Calculated properties

DD-RSH-CAM run on Mg2ZrTiO6 in P4mm, In dopant on a Ti site, substituted fraction x = 1/4 finished: net magnetic moment of the simulation cell (spin only) = 1 μ_B, largest single-site spin moment (m_max) = 0.930 μ_B
r²SCAN run on LiScC2O6 in R-3, neutral C vacancy, 30 atoms per supercell finished: net magnetic moment of the simulation cell (spin only) = 2 μ_B, largest single-site spin moment (m_max) = 0.677 μ_B
r2SCAN+D3(BJ)-ATM run on CsB2TaO6 in Pmn21, P substituting for O (site 1 of 4), 1 in 24 finished: net magnetic moment of the simulation cell (spin only) = 1 μ_B, largest single-site spin moment (m_max) = 0.508 μ_B
r2SCAN+rVV10 run on BaSrMnO4 in I4mm, Pb dopant on a Sr site, substituted fraction x = 1/4 finished: net magnetic moment of the simulation cell (spin only) = 0.000 μ_B, largest single-site spin moment (m_max) = 2.575 μ_B
rVV10 run on Ga8Te3Se4S in P1, P dopant on a Se site (site 3 of 4), substituted fraction x = 1/8 (remark: doubtful: the moment doesn't fit the electron count, so bands are partly filled on this k-mesh) finished: net magnetic moment of the simulation cell (spin only) = 0.545 μ_B, largest single-site spin moment (m_max) = 0.046 μ_B
PBEsol run on SnGeSi2O8 in P2, neutral Si vacancy (site 1 of 2), 24 atoms per supercell finished: net magnetic moment of the simulation cell (spin only) = 4 μ_B, largest single-site spin moment (m_max) = 0.477 μ_B
rMS-RPBEl run on Cd3Zn3S4Te2 in P3m1, Sb dopant on a Te site (site 2 of 2), substituted fraction x = 1/8 (remark: doubtful: the moment doesn't fit the electron count, so bands are partly filled on this k-mesh) finished: net magnetic moment of the simulation cell (spin only) = 0.556 μ_B, largest single-site spin moment (m_max) = 0.120 μ_B
r2SCAN+rVV10 run on monoclinic InTaO4, Pt dopant on a Ta site, substituted fraction x = 1/4 finished: net magnetic moment of the simulation cell (spin only) = 1 μ_B, largest single-site spin moment (m_max) = 0.327 μ_B
MS-B86bl run on Li2O in Fm-3m, Cr substituting for Li, 1 in 32 finished: net magnetic moment of the simulation cell (spin only) = 5 μ_B, largest single-site spin moment (m_max) = 4.097 μ_B
r²SCAN run on SrMn2F6 in P-31m, neutral F vacancy, 27 atoms per supercell finished: net magnetic moment of the simulation cell (spin only) = 29 μ_B, largest single-site spin moment (m_max) = 4.434 μ_B
AM05 run on Hf2TiSiO8 in I-4m2, Bi dopant on a Ti site, substituted fraction x = 1/4 finished: net magnetic moment of the simulation cell (spin only) = 0.999 μ_B, largest single-site spin moment (m_max) = 0.269 μ_B
PBEsol run on V2CoAl in I4/mmm, neutral vanadium on the Al site, 32 atoms per supercell (remark: doubtful) finished: net magnetic moment of the simulation cell (spin only) = 2.375 μ_B